Cu2NaSb2Y in No. 164; DFT (r2SCAN); Fermi-level density of states g(EF) in the presence of SOC 0.14 per eV per atom